DFT (r2SCAN) gives monoclinic SnSi2O5 [P21/c, no. 14] an energy of formation of -2.54 eV/atom. DFT (r2SCAN) gives orthorhombic HfIrGe [Pnma, no. 62] a density of 14.94 g/cm³, an energy above competing phases of -79 meV/atom, a cohesive energy of 6.68 eV/atom and a states at Fermi level of 0.58 per eV per atom. r2SCAN+U predicts that tetragonal CoGe4O10 [P42/mnm, no. 136] has a density of 6.14 g/cm³ and an energy above competing phases of 41 meV/atom. DFT (r2SCAN) gives monoclinic bismuth niobate (BiNbO4) [P2/c, no. 13] a density of 7.66 g/cm³, an energy above competing phases of 15 meV/atom and a cohesive energy of 5.61 eV/atom. When BiNbO4 (phase not stated) is measured, the density is 7.297 g/cm³ (from XRD lattice parameters). hybrid DFT (HSE06) gives tetragonal Ag2MgGeSe4 [P-42m, no. 111] a calculated band gap of 0.83 eV. r2SCAN+U gives monoclinic RbFeAs2O7 [P21/c, no. 14] a density of 4.04 g/cm³ and an energy above competing phases of -35 meV/atom. hybrid DFT (HSE06) predicts that cubic silicon carbide (SiC) [Pa-3, no. 205] has a calculated band gap of 2.19 eV. As measured, SiC (phase not stated) has a band gap of 3.25 eV. the study of a defect in HSE06 (with r2SCAN+rVV10's lattice and size correction) gives a technetium-for-molybdenum substitution in tetragonal beryllium molybdate (BeMoO4) [I-4, no. 82] a dopant donor level below the conduction-band bottom, by HSE06 of 2.91 eV, a defect's acceptor level by HSE06, above the valence-band top of 4.72 eV and a defect's deepest level by HSE06, from the nearer band edge of 2.90 eV. DFT (r2SCAN) gives orthorhombic SrNi2Al3 [Cmcm, no. 63] a spin polarisation of the current, negative for the minority spin of 0.00 %, a lowest plasma frequency of any direction of 3.27 eV, a highest plasma frequency of any direction of 3.52 eV, a resistivity times mean free path of 20.0 10⁻¹⁶ Ω m², a resistivity times mean free path, along the best axis of 15.5 10⁻¹⁶ Ω m² and a resistivity times mean free path, along the worst axis of 23.9 10⁻¹⁶ Ω m². G0W0@r2SCAN gives trigonal Li2MgO2 [P-3m1, no. 164] a calculated band gap by G0W0 of 8.43 eV. r2SCAN+rVV10 gives Tc3Sb3As4 [Im-3m] an energy of formation of -0.17 eV/atom. r2SCAN+rVV10 predicts that monoclinic TlIn2(BO3)3 [C2/c, no. 15] has a net moment of 0.00 μB/atom. r2SCAN+rVV10 gives InSbTe2 [R-3m] a volume of 31.3 Å³/atom. DFT (r2SCAN) predicts that triclinic Li2Ba2Mg2Al2GeSiN8 [P1, no. 1] has a density of 4.48 g/cm³, an energy above competing phases of 53 meV/atom and a cohesive energy of 4.64 eV/atom. hybrid DFT (HSE06) gives orthorhombic Ba2InSb2F [P212121, no. 19] a calculated least direct gap of 1.77 eV and a calculated band gap with spin-orbit coupling of 1.37 eV. r2SCAN+rVV10 predicts that trigonal Ac3Ge2C12 (0001) [P-3m1, no. 164] has a work function of 3.62 eV. DFT (r2SCAN) gives tetragonal Ba3Tb2O6 [P42/mnm, no. 136] a volume of 18.9 Å³/atom. DFT (r2SCAN) gives orthorhombic LiBa2InTe3 (001) [Cmce, no. 64] an ionization energy of 3.65 eV. DFT (r2SCAN) gives tetragonal Ag8NbP7N16 (111) [P-4, no. 81] (remark: may be polar) a surface energy of 1.43 J/m2. DFT (r2SCAN) predicts that hexagonal MgTi36SnSi16N18 [P-6m2, no. 187] has a calculated band gap of 0.00 eV. DFT (r2SCAN) predicts that rhombohedral Zr2CrAl3 (11-23) [R-3m, no. 166] has a surface energy of 1.79 J/m2. DFT (r2SCAN) gives monoclinic molybdenum(VI) oxide (MoO3) [Pc, no. 7] a density of 4.09 g/cm³, an energy above competing phases of 24 meV/atom and a cohesive energy of 5.58 eV/atom. As measured, MoO3 (orthorhombic, Pnma) has a density of 4.69 g/cm³ and a cohesive energy of 2136 kJ/mol (atomization energy at 0 K). r2SCAN+rVV10 gives monoclinic CdZnBe3S5 [P21, no. 4] a shear modulus of 45 GPa and a Young's modulus of 115 GPa. r2SCAN+rVV10 predicts that monoclinic KPb6TcS24 [Pm, no. 6] has a volume of 25.3 Å³/atom. DFT (r2SCAN) gives Hf4C3O [Pm-3m] (face: (5 1 1)) a share of the equilibrium shape on {511} of 0.0 %. the study of adsorption in HSE06+D4 (starting from r2SCAN+rVV10's structures) gives monoclinic RbAuSe3 (010) [C2/c, no. 15] an adsorption energy of H by HSE06+D4 of 0.69 eV. DFT (r2SCAN) predicts that triclinic NdYGaAlO6 [P-1, no. 2] has a density of 6.49 g/cm³ and an energy above competing phases of 38 meV/atom. DFT (r2SCAN) gives trigonal Zn7In2Te9 [P3m1, no. 156] a calculated band gap of 0.00 eV. r2SCAN+rVV10 predicts that orthorhombic PaCo (111) [Cmcm, no. 63] (NSP calculation) (remark: perhaps lowered by a distortion) has a surface energy of 1.67 J/m2. DFT (r2SCAN) gives cubic Li2PtGa (210) [F-43m, no. 216] a surface energy of 1.09 J/m2. BEEF-vdW gives monoclinic Li4Mg2Mn2Sc3AlO12 [C2, no. 5] (compare: mixture) a formation energy in BEEF-vdW of -2.642 eV per atom, a spread of the formation energy over BEEF-vdW's ensemble of 0.315 eV per atom, a spread of the energy above the mixture of its competing phases of 4 meV per atom and a share of the ensemble in which it lies below the mixture of its competing phases of 0.00 %. DFT (r2SCAN) gives tetragonal CaEu2Zn [P4/mmm, no. 123] a bulk modulus of 22 GPa.